First-principles data

formula & space group & case & theory & remark & result \\
\hline
α-quartz SiO2 & P3221 & Zr on Si's site, charge -1, spin 1/2, about C2 symmetry, nucleus: O with 2 Si at 1.61 to 1.63 Å, 3.42 Å from the atom with the most spin, mean of 2 alike & HSE06 & a lower, rearranged state exists & ¹⁷O A-tensor eigenvalue of smallest magnitude -5.09 MHz; intermediate-magnitude principal value of the ¹⁷O hyperfine tensor -5.11 MHz; ¹⁷O A-tensor eigenvalue of largest magnitude -6.49 MHz; core contribution to the ¹⁷O Fermi contact term 0.11 MHz \\
InAl$_{7}$N$_{8}$ & Cm & chlorine-on-nitrogen substitution ($\mathrm{Cl_{N}}$), alloy with ordered site occupancy, 2a crystallographic site with 4 adjacent aluminum atoms, 1.94 Å away on average & DD-RSH-CAM & this charge state isn't settled & distance between Cl and its nearest neighbor Al in the +2 charge state 2.34 Å; Cl off-site displacement, q = +2 0.06 Å; distance between Cl and its nearest neighbor Al in the 0 charge state 2.31 Å; Cl off-site displacement, q = 0 0.06 Å \\
reduced-density amorphous InGaZnO$_{4}$ (ρ = 5.53 g cm⁻³) & - & metal with a share of the trapped electrons at an O vacancy holding one H (charge -1; with two electrons trapped on metals) & LAK ΔSCF on r2SCAN geometries & not checked against measurements; a learned potential made the glass; some sites may ionize in a larger cell; some sites aren't minima in HSE06; some sites include a lasting rearrangement of the glass; most sites are probably less stable than at charge +1 & 1σ scatter in ΔE$_{B}$(In 3d) over 26 sites where the atom is In 0.29 eV; 1σ scatter in ΔE$_{B}$(Zn 2p) over 10 sites where the atom is Zn 0.42 eV \\
Er-substituted m-phase Hf$_{0.5}$Zr$_{0.5}$O$_{2}$ (P21/c) with an Er cation fraction of 18.8% and a compensating O-vacancy fraction of 4.69% & - & unstressed, disorder represented by a single Hf$_{13}$Zr$_{13}$Er$_{6}$O$_{61}$ quasirandom cell & PBEsol & not checked against measurements & ε$_{∞}$ (mean) 4.88 \\
perovskite-structured KNbO$_{3}$ & - & biaxially strained (001) film, ε = 0%, space group R3m, pseudo-cubic frame with a ≤ b & r2SCAN+rVV10 & not checked against measurements & lattice parameter a 4.007 Å; lattice constant b 4.007 Å; c-axis lattice constant 4.007 Å; V/f.u. 64.34 Å^3; mean interoctahedral B–X–B bond angle 171.6 °; largest cell-angle deviation Δθ$_{max}$ from 90° 0.1 ° \\
reaction Mo(CH2CHCH2)Cp(CO)2* → Mo(cyclo[CCHCHCHCH])(CH2CHCH2)(CO)2* + H* on Mo(110) & - & - & harmonic transition-state theory on RPBE//rev-vdW-DF2 & it probably has a faster way to split & log₁₀ of the forward rate constant k$_{f}$ (s⁻¹) at 200 °C 0.8; log₁₀ of the forward rate constant k$_{f}$ (s⁻¹) at 300 °C 2.8; log₁₀ of the forward rate constant k$_{f}$ (s⁻¹) at 400 °C 4.3; base-10 logarithm of the per-site reverse rate constant in s⁻¹ at 300 °C and unit coverages -4.3; common logarithm of the reaction probability per molecule striking the surface from the gas at 300 °C 0.0 \\
pseudomorphic Ni on Au(110) & - & - & r2SCAN+rVV10 & this method missed its lab check on wetting; includes a change of the substrate itself; a form with a torn or sheared substrate is lower & per-atom energy of deposited monolayer 1 relative to the unstrained bulk metal (negative if the film wets the substrate) 0.71 eV; energy per unit area to cover the bare substrate with one monolayer taken from the bulk metal 0.96 J m-2; E$_{b}$ per atom at 1 ML vs. free atoms (positive = bound) 4.14 eV; first-monolayer subsurface energy relative to the surface overlayer, per atom (negative if burial is favoured) -0.13 eV \\
hcp titanium & - & copper-vacancy complex ($\mathrm{Cu_{Ti}}$–$\mathrm{Va_{Ti}}$), in the lowest-lying minimum on its diffusion path & r2SCAN & a rival form or path lies close; the same calculation in PBEsol missed its lab check & algebraically smallest eigenvalue of P$_{ij}$, the elastic dipole tensor (positive if the crystal expands) -10.4 eV; middle principal value of the elastic dipole tensor P$_{ij}$ (positive = expands the crystal) -8.2 eV; largest eigenvalue of the defect force-dipole tensor (positive when the defect expands the lattice) -6.6 eV \\
gaseous InH2(PH3) & - & name: dihydrido(phosphine)indium & ωB97M-V//ωB97X-D3(BJ) & not checked against measurements & IP_vert 6.65 eV; adiabatic ionisation energy 5.81 eV; electron affinity (vertical) 0.64 eV; adiabatic electron affinity 1.22 eV; vertical detachment energy (VDE) of the anion 1.71 eV \\
dimerized (100) face of Si$_{0.5}$Ge$_{0.5}$, each dimer carrying OH on its silicon atom and H on its germanium atom, with the OH groups zigzagging from side to side along the row & - & C atom (in C2H4O2; bonded to 3 H and C) of reacted acetic acid (inserted into a surface Ge-Si bond), adsorbed at an areal density of 0.82/nm² & HSE06 ΔSCF on r2SCAN+rVV10 geometries & one random arrangement of the alloy; other products may be lower & C 1s binding energy (referenced to the vacuum level of the adsorbate-free surface, calibrated to one measured line) 289.41 eV \\
bare Ru(0001) surface & - & Ti atom (bonded to 4 Br, and to 4 Ru of the surface) of intact adsorbed TiBr4, adsorbed at an areal density of 0.99/nm² & PBEsol ΔSCF on r2SCAN+rVV10 geometries & not checked against measurements; partly dissociated, with a bond stretched by over 18%; less sure for a transition metal in a compound & Ti 2p3/2 chemical shift from titanium bonded to 4 Br in the free TiBr$_{4}$ molecule, vacuum-referenced by adding the adsorbate-free surface's work function -4.19 eV \\
tin-doped 3C-SiC (F-43m) with [Sn_C] = 4.5×10²⁰ cm⁻³ (0.926% of that sublattice) & - & regularly spaced neutral dopants, constrained to the pristine r2SCAN cell & r2SCAN & not checked against measurements & ⟨Δa/a⟩ expected on full cell relaxation 0.351 %; fractional lattice constant change divided by dopant number density 7.84 Å^3; calculated lattice-strain contribution to the doping-induced band gap change 0.007 eV \\
β-Si$_{3}$N$_{4}$(0001) with mixed OH/NH termination (6.0 and 6.0 groups per nm², respectively) & - & reaction O-H* + MoO2Cl2 → O-MoO2Cl* + HCl at a full inhibitor layer of (dimethylamino)trimethylsilane (bound by SiMe3(NMe2) + H* → SiC3H9* + C2H7N; 2.0 per nm²), less one molecule per cell,, 1.50 nm² periodic slab, gas held at 10 Pa & transition-state theory on optB88-vdW//r2SCAN+rVV10 & not checked against measurements; the slab has a lower form; with estimated vibrations & log10 of the net turnover frequency in s⁻¹ at 250 °C, neglecting competing reactions 1.1; log10 of the net turnover frequency in s⁻¹ at 400 °C, neglecting competing reactions 0.9; log10 of the net turnover frequency in s⁻¹ at 550 °C, neglecting competing reactions 0.8 \\
an O vacancy in a stack of amorphous HfO2 between TiN(001) electrodes with 5.2 more O per nm² & - & 2.1 Å from the electrode's outer plane at interface 1, at a site bonded to 1 Hf + 1 Ti, 8.6×10¹³ per cm² & LAK & one site in one model & ΔN$_{Bader}$ of the electrode due to the defect (positive for electrons gained) 0.81 \\
one Ni dopant at a first-layer W lattice site of the W(110) slab & - & - & RPBE on rescaled rev-vdW-DF2 geometries & the same calculation in rev-vdW-DF2 missed its lab check on pure metals & Ni-for-W replacement energy (reference states: ferromagnetic solid for Ni, elemental solid for W) 0.05 eV; E$_{segr}$ from a like site at 4.4 Å depth to this site (negative if exothermic) -1.00 eV \\
amorphous multicomponent oxide with In, Ga and Zn cations in a mole ratio of 3:1:2 & - & In atom (bonded to 6 O; 3.95 Å from the defect) at an O vacancy holding one H (charge +1; as H on metal; the missing O was bonded to 2 In, 1 Ga and 1 Zn; nearest metals In at 2.0 Å, In at 2.2 Å, Ga at 2.3 Å, Zn at 2.9 Å and Ga at 3.3 Å) & r2SCAN & such values missed their lab check, which had only other elements; a learned potential made the glass & ¹¹⁵In quadrupolar coupling constant C_Q 233 MHz; quadrupolar asymmetry parameter η$_{Q}$ 0.37 \\
amorphous multicomponent oxide with In, Ga and Zn cations in a mole ratio of 4:2:3 & - & In atom (neighbours O at 2.02, 2.15, 2.15, 2.23 and 2.37 Å; nearest metal Zn at 2.96 Å; 2.27 Å from the defect) at an O vacancy holding one H (charge 0; as H on metal; the missing O was bonded to 1 In, 1 Ga and 2 Zn; nearest metals In at 1.7 Å, In at 2.2 Å, In at 2.3 Å, Zn at 2.9 Å and Ga at 3.4 Å) & HSE06 on r2SCAN geometries & a learned potential made the glass; this form is never the stable one in HSE06 & atomic s spin population ρ$_{s}$ in the PAW sphere 0.022 electrons; on-site p spin magnetisation within the PAW radius 0.029 electrons; on-site d spin population (PAW sphere) 0.010 electrons \\
bare Co(0001) & - & C atom (bonded to O and Mo, and to 3 Co of the surface; one of 2 alike) of intact adsorbed Mo(CO)6, coverage 1.19 per nm² & r2SCAN ΔSCF on r2SCAN+rVV10 geometries & not checked against measurements; at best metastable, as a reacted form is lower & C 1s core-level shift (work function of the adsorbate-free surface added) with respect to C bound to O and Mo in gaseous molybdenum hexacarbonyl -3.26 eV; initial-state part of the C 1s shift (relative to C bonded to O and Mo in gaseous hexacarbonylmolybdenum, after adding the adsorbate-free surface's work function) 0.01 eV; final-state (screening) part of the C 1s shift (relative to C bonded to O and Mo in gaseous hexacarbonylmolybdenum, after adding the adsorbate-free surface's work function) -3.27 eV \\
W-site Si at the commensurate tetragonal WSi$_{2}$(110)/TiN(111) heterointerface, Ti-terminated on the TiN side & - & substituting on the most open W site, one antisite atom per 0.71 nm², matched at 4:9 surface cells, rotated by 0.2°, TiN strained by 1.2% and 0.4% & r2SCAN & not checked against measurements; an idealized interface, with no sites tried inside the TiN & segregation energy relative to a substitutional site in bulk WSi$_{2}$ (negative = favorable segregation) -4.19 eV \\
amorphous In-Ga-Zn oxide (In:Ga:Zn = 1:3:6) & - & O atom (of a hydroxyl; neighbours Ga at 1.85 Å (which has 5 O), Ga at 2.04 Å (5 O); H at 0.982 Å; 0.98 Å from the defect) at interstitial H (charge +1; as a hydroxyl; nearest metals Zn at 2.4 Å, Ga at 2.4 Å, Ga at 2.5 Å, Ga at 2.5 Å and Zn at 2.6 Å), 1 eV broadening, energy scale calibrated to ZnO's measured peak & r2SCAN with a full core hole & not checked against measurements; a learned potential made the glass; includes a lasting rearrangement of the glass & O K-edge XANES peak cross-section (only peak) 1.51 Mb \\
bcc Mo(110)/bcc Ta(110) (2 ML)/bcc Mo(110) trilayer & - & bottom-up layer order, up to 3.1% applied strain, close-packed rows parallel & PBEsol & the same calculation in r2SCAN missed its lab check; an idealized interface & Dupré work of adhesion of the Ta/upper Mo interface 6.14 J m-2 \\
SiH2(NEt2)2 adsorbed on hydroxylated bixbyite Y2O3(111), with 3.1 bridging OH per nm² & - & adsorbed as the whole molecule, 0.52 per square nanometre & r2SCAN+rVV10 & - & minimum N-Y distance between adsorbate N and surface Y 2.80 Å; minimum H-Y distance between adsorbate H and surface Y 2.35 Å; minimum Si-O distance between adsorbate Si and surface O 1.70 Å; largest change in silicon-nitrogen bond length on adsorption 0.132 Å; largest change in silicon-hydrogen bond length on adsorption 0.093 Å; largest change in carbon-nitrogen bond length on adsorption 0.015 Å \\
CCCC adsorbed on Rh(211) & - & - & rev-vdW-DF2 & - & nearest surface Rh distance from adsorbate C 2.02 Å; maximum C–C bond distance in the adsorbate 1.47 Å \\
wurtzite AlN with Er on 33.3% of the cation sites & - & stress-free, one quasi-random Al32Er16N48 cell, lowest unconstrained path found for polarization reversal in 48 formula units & LDA & not checked against measurements & ferroelectric switching barrier 45.9 meV per formula unit \\